Simulation summary

| Compound | Space group | System | Functional | Result |
|---|---|---|---|---|
| TaCoNi2 | Amm2 | +3% biaxial strain in the (001) plane | r²SCAN | volume 12.3 Å3/atom |
| silver indium selenide | P42/m | +1% uniaxial strain along [100] | GGA-PBEsol | m_e* 0.40 m_0 |